Calculations on AgSb3Te4 [I4/mmm, no. 139] with HISS yield a D(E) averaged from about 0.4 eV below to about 0.4 eV above E_F of 0.357 states/eV per atom.